When nickel monosilicide in Pnma (in the unit cell of TiSi) is calculated with DFT (PBEsol), the mean distance to the nearest neighbour is 2.294 Å and the mean distance from the Ni site to its 7 nearest neighbours is 2.596 Å. We ran r2SCAN meta-GGA on a two-dimensional crystal of TiZrPtS6 (biaxially strained in plane by +0.75%) and found that its mean distance to the nearest neighbour is 2.438 Å, its height between the outermost atoms is 2.820 Å, its shortest distance from S to its first shell of neighbours is 2.419 Å and its longest distance from S to its first shell of neighbours is 2.568 Å. When Co2Ag3Cu11 in P3m1 (-2.4% uniaxial strain along [0001], other dimensions held) is calculated with DFT-LDA, the mean distance to the nearest neighbour is 2.471 Å, the shortest distance from Cu to its first shell of neighbours is 2.423 Å and the longest distance from Cu to its first shell of neighbours is 2.650 Å. When NiAs-type PbPt is calculated with DFT (PBE), the mean distance to the nearest neighbour is 2.833 Å, the lattice constant a is 4.393 Å, the lattice constant c is 5.551 Å and the mean distance from the Pb site to its 6 nearest neighbours is 2.891 Å. In the lab, it shows a = 4.26 Å (NiAs type). We ran rVV10 on VSTe in P3m1 (on the lattice of HfSTe) and found that its mean distance to the nearest neighbour is 2.594 Å and its mean distance from the V site to its first shell of neighbours is 2.556 Å. When Ti3ZnLa2O10 in I-4m2 (+1% equibiaxial strain in (001), other strain components zero) is calculated with DFT (PBE), the mean distance to the nearest neighbour is 2.001 Å, the shortest distance from La to its first shell of neighbours is 2.515 Å and the longest distance from La to its first shell of neighbours is 2.938 Å. We ran DFT-LDA on BeGeP2 in R3m (in the unit cell of BeGeAs2) and found that its mean distance to the nearest neighbour is 2.277 Å and its mean distance from the P site to its 4 nearest neighbours is 2.330 Å. We ran DFT (PBE) on CuCdSb in F-43m (in the unit cell of MgCuSb) and found that its mean distance to the nearest neighbour is 2.707 Å and its mean distance from the Cd site to its 4 nearest neighbours is 2.707 Å. When GaCuPCl in I2_12_12_1 (+2% equibiaxial strain in (100), other strain components zero) is calculated with DFT (PBEsol), the mean distance to the nearest neighbour is 2.311 Å, the shortest distance from Cu to its first shell of neighbours is 2.204 Å and the longest distance from Cu to its first shell of neighbours is 2.204 Å. We ran DFT (PBE) on Ni3PtFe3 in R3m (+2.4% equibiaxial strain in (0001), other strain components zero) and found that its mean distance to the nearest neighbour is 2.527 Å, its shortest distance from Ni to its first shell of neighbours is 2.492 Å and its longest distance from Ni to its first shell of neighbours is 2.743 Å. We ran DFT (PBE) on Y2La4O9 in C2/m (+1.6% equibiaxial strain in (001), other strain components zero) and found that its mean distance to the nearest neighbour is 2.337 Å, its shortest distance from La to its first shell of neighbours is 2.366 Å and its longest distance from La to its first shell of neighbours is 2.756 Å. We ran DFT (PBEsol) on HfGeO4 in Pmn21 (+1.6% biaxial strain in the (001) plane, other dimensions held) and found that its mean distance to the nearest neighbour is 1.847 Å, its shortest distance from Hf to its first shell of neighbours is 1.936 Å and its longest distance from Hf to its first shell of neighbours is 2.095 Å. We ran DFT (PBE) on TiO2 in P21/c (on the lattice of ZrO2) and found that its mean distance to the nearest neighbour is 1.827 Å and its mean distance from the Ti site to its 7 nearest neighbours is 2.221 Å. We ran r2SCAN meta-GGA on a sheet of Al4TeSeS2 and found that its mean distance to the nearest neighbour is 2.378 Å, its height between the outermost atoms is 5.156 Å, its lattice constant a is 3.753 Å, its lattice constant b is 6.455 Å and its mean distance from the Al site to its 4 nearest neighbours is 2.474 Å. When ScInO3 in P63/mmc (on the lattice of ScGaO3) is calculated with DFT (PBE), the mean distance to the nearest neighbour is 2.024 Å and the mean distance from the In site to its 5 nearest neighbours is 1.985 Å. We ran r2SCAN meta-GGA on SbNbC2 in P63mc (on the lattice of SbVC2) and found that its mean distance to the nearest neighbour is 2.068 Å and its mean distance from the Nb site to its 4 nearest neighbours is 2.055 Å. When Pb2CdMgO4 in Pm ([001], [010] shear strain component = +1.8%) is calculated with DFT (PBE), the mean distance to the nearest neighbour is 2.104 Å, the shortest distance from O to its first shell of neighbours is 1.941 Å and the longest distance from O to its first shell of neighbours is 2.364 Å. When WTiO4 in Cmmm (-3% uniaxial strain along [100], other dimensions held) is calculated with DFT (PBE), the mean distance to the nearest neighbour is 1.964 Å, the shortest distance from Ti to its first shell of neighbours is 1.945 Å and the longest distance from Ti to its first shell of neighbours is 2.020 Å. When Mn2ScLiO4 in P4/mmm (in the unit cell of LiScFe2O4) is calculated with DFT (PBE), the mean distance to the nearest neighbour is 2.005 Å and the mean distance from the Mn site to its 4 nearest neighbours is 1.883 Å. We ran DFT (PBE) on Sn2Ni5Pd in Pmm2 (in the unit cell of PdAg5Sn2) and found that its mean distance to the nearest neighbour is 2.599 Å and its mean distance from the Ni site to its 12 nearest neighbours is 2.958 Å. When a two-dimensional crystal of SnSSe (in the unit cell of WSSe) is calculated with DFT (PBE), the mean distance to the nearest neighbour is 2.572 Å, the height between the outermost atoms is 6.614 Å and the mean distance from the Sn site to its 6 nearest neighbours is 2.665 Å. When PdCo2Fe3 in P4/mmm (in the unit cell of Fe3Co2Ni) is calculated with DFT (PBE), the mean distance to the nearest neighbour is 2.436 Å and the mean distance from the Pd site to its 14 nearest neighbours is 2.706 Å. We ran DFT (PBEsol) on SiO2 in P6222 (-3.6% uniaxial strain along [1-100], other dimensions held) and found that its mean distance to the nearest neighbour is 1.604 Å, its shortest distance from O to its first shell of neighbours is 1.603 Å and its longest distance from O to its first shell of neighbours is 1.608 Å. When AlRu2Mn in I4/mmm (-3% equibiaxial strain in (001), other strain components zero) is calculated with DFT (PBEsol), the mean distance to the nearest neighbour is 2.504 Å, the shortest distance from Al to its first shell of neighbours is 2.504 Å and the longest distance from Al to its first shell of neighbours is 2.504 Å.